DFT results

Crystal	Case	Theory	Remark	Result
amorphous InGaZnO4	O atom (neighbours Ga at 1.95 Å (which has 4 O), Zn at 2.11 Å (4 O), Zn at 2.17 Å (5 O), In at 2.20 Å (5 O); 2.24 Å from the defect) at an O vacancy (charge +2; the missing O was bonded to 1 In, 1 Ga and 2 Zn; nearest metals Zn at 1.9 Å, Ga at 2.4 Å, Zn at 2.5 Å, In at 2.6 Å and Ga at 3.4 Å), 1 eV broadening, energy scale calibrated to ZnO's measured peak	r2SCAN with half a core hole	such values missed their lab check; a learned potential made the glass; includes a lasting rearrangement of the glass	O K-edge absorption onset at a cross section of 0.25 Mb 532.16 eV; centroid energy of the O K-edge absorption spectrum between 528 and 548 eV 538.30 eV; photon energy of the 1st of 2 absorption maxima at the oxygen K edge 535.2 eV; absorption peak position E_peak at the O K edge (peak 2 of 2) 544.7 eV
amorphous Ga2O3	O atom (neighbours Ga at 1.84 Å (which has 4 O), Ga at 1.86 Å (4 O), Ga at 1.91 Å (5 O)), defect-free, quenched sample 1, 1 eV broadening, energy scale calibrated to ZnO's measured peak	r2SCAN with a full core hole	such values missed their lab check; a learned potential made the glass	O K-edge absorption onset at a cross section of 0.25 Mb 532.96 eV; centroid energy of the O K-edge absorption spectrum between 528 and 548 eV 538.85 eV; photon energy of the 1st of 2 absorption maxima at the oxygen K edge 535.5 eV; absorption peak position E_peak at the O K edge (peak 2 of 2) 539.2 eV
a-InGaO (In:Ga = 1:1)	O atom (neighbours In at 2.19 Å (which has 4 O), In at 2.20 Å (5 O), In at 2.21 Å (6 O), In at 2.24 Å (5 O); 2.76 Å from the defect) at an O vacancy (charge 0; the missing O was bonded to 2 In and 1 Ga; nearest metals Ga at 1.7 Å, In at 1.9 Å, In at 2.0 Å, Ga at 3.7 Å and In at 3.7 Å), 1 eV smearing, energy calibration from the experimental ZnO peak position	r2SCAN with half a core hole	such values missed their lab check; a learned potential made the glass; the structure isn't a minimum in HSE06	O K-edge absorption onset at a cross section of 0.25 Mb 530.78 eV; centroid energy of the O K-edge absorption spectrum between 528 and 548 eV 538.17 eV; photon energy of the 1st of 3 absorption maxima at the oxygen K edge 532.3 eV; absorption peak position E_peak at the O K edge (peak 2 of 3) 535.5 eV; energy of the 3rd of 3 absorption maxima at the oxygen K edge 539.5 eV
amorphous In-Ga-Zn oxide (In:Ga:Zn = 4:2:3)	O atom (neighbours Ga at 1.85 Å (which has 4 O), Ga at 1.85 Å (4 O), In at 2.21 Å (6 O)), defect-free, quenched sample 2, 1 eV broadening, energy scale calibrated to ZnO's measured peak	r2SCAN with half a core hole	such values missed their lab check; a learned potential made the glass	O K-edge absorption onset at a cross section of 0.25 Mb 532.56 eV; centroid energy of the O K-edge absorption spectrum between 528 and 548 eV 539.12 eV; photon energy of the 1st of 3 absorption maxima at the oxygen K edge 535.5 eV; absorption peak position E_peak at the O K edge (peak 2 of 3) 538.8 eV; energy of the 3rd of 3 absorption maxima at the oxygen K edge 546.2 eV
amorphous In-Ga-Zn oxide (In:Ga:Zn = 4:1:1)	O atom (neighbours Zn at 1.96 Å (which has 4 O), In at 2.02 Å (5 O), In at 2.12 Å (6 O)), defect-free, quenched sample 2, 1 eV broadening, energy scale calibrated to ZnO's measured peak	r2SCAN with half a core hole	such values missed their lab check; a learned potential made the glass	O K-edge absorption onset at a cross section of 0.25 Mb 531.28 eV; centroid energy of the O K-edge absorption spectrum between 528 and 548 eV 538.51 eV; photon energy of the 1st of 3 absorption maxima at the oxygen K edge 533.3 eV; absorption peak position E_peak at the O K edge (peak 2 of 3) 538.3 eV; energy of the 3rd of 3 absorption maxima at the oxygen K edge 540.9 eV
a-InZnO (In:Zn = 1:3)	O atom (neighbours Zn at 1.98 Å (which has 4 O), Zn at 2.04 Å (4 O), Zn at 2.15 Å (5 O), In at 2.29 Å (5 O), Zn at 2.29 Å (5 O)), quenched structure 2, no defects, broadening of 1 eV, energy axis shifted so the ZnO peak matches experiment	r2SCAN with a full core hole	such values missed their lab check; a learned potential made the glass	O K-edge absorption onset at a cross section of 0.25 Mb 531.69 eV; centroid energy of the O K-edge absorption spectrum between 528 and 548 eV 538.31 eV; photon energy of the 1st of 3 absorption maxima at the oxygen K edge 535.0 eV; absorption peak position E_peak at the O K edge (peak 2 of 3) 537.4 eV; energy of the 3rd of 3 absorption maxima at the oxygen K edge 547.1 eV
amorphous mixed oxide of indium, gallium and zinc in the atomic proportions 2:1:2	O atom (neighbours Zn at 1.94 Å (which has 4 O), Zn at 2.05 Å (4 O), In at 2.15 Å (6 O), In at 2.21 Å (5 O)), quenched structure 4, no defects, broadening of 1 eV, energy axis shifted so the ZnO peak matches experiment	LAK with a full core hole on r2SCAN geometries	such values missed their lab check; a learned potential made the glass	O K-edge absorption onset at a cross section of 0.25 Mb 531.68 eV; centroid energy of the O K-edge absorption spectrum between 528 and 548 eV 538.40 eV; photon energy of the 1st of 2 absorption maxima at the oxygen K edge 533.3 eV; absorption peak position E_peak at the O K edge (peak 2 of 2) 536.1 eV
amorphous In-Ga-Zn oxide (In:Ga:Zn = 10:1:1)	O atom (neighbours In at 2.06 Å (which has 5 O), In at 2.08 Å (6 O), In at 2.18 Å (5 O)), defect-free, quenched sample 3, 1 eV broadening, energy scale calibrated to ZnO's measured peak	r2SCAN with a full core hole	such values missed their lab check; a learned potential made the glass	O K-edge absorption onset at a cross section of 0.25 Mb 531.19 eV; centroid energy of the O K-edge absorption spectrum between 528 and 548 eV 538.24 eV; photon energy of the 1st of 4 absorption maxima at the oxygen K edge 533.0 eV; absorption peak position E_peak at the O K edge (peak 2 of 4) 535.9 eV; energy of the 3rd of 4 absorption maxima at the oxygen K edge 542.3 eV; O K-edge XAS peak position (4th of 4 peaks) 544.6 eV